First-principles data

crystal  method  remark  ρ (insulator) [g cm⁻³]  insulator ε_∞
amorphous La0.7Si0.3O1.65 on GaN  r²SCAN  a learned potential made the glass  5.313  3.626
SiₓHf₁₋ₓO₂ (x = 0.6) on 3C-SiC  r²SCAN  a learned potential made the glass; this method failed its lab check  4.301  2.578
Al₀.₆Si₀.₄O₁.₇ on 1L MoS₂  r²SCAN  a learned potential made the glass; this method failed its lab check  2.423  2.313
amorphous Be0.6Ga0.4O1.2 on 4H-SiC  r²SCAN  a learned potential made the glass  3.628  2.887
Ca₀.₆Ta₀.₄O₁.₆ on GaN  r²SCAN  a learned potential made the glass  5.170  3.352
Y₂O₃ on InAs  r²SCAN  a learned potential made the glass; this method failed its lab check  4.997  3.810
Mg₀.₆Hf₀.₄O₁.₄ on GaN  r²SCAN  a learned potential made the glass  6.130  3.437
ZrO₂ on GaAs  r²SCAN  a learned potential made the glass; this method failed its lab check  5.262  4.525
amorphous Ho0.9Zr0.1O1.13N0.28 on GaN  r²SCAN  a learned potential made the glass  8.171  4.327
B₀.₉Ga₀.₁O₁.₅ on 4H-SiC  r²SCAN  a learned potential made the glass  1.843  2.046
Zr₀.₆La₀.₄O₁.₈ on Si  r²SCAN  a learned potential made the glass; this method failed its lab check  5.689  4.387
amorphous Ta0.8Y0.2O2.3 on GaN  r²SCAN  a learned potential made the glass  7.007  3.989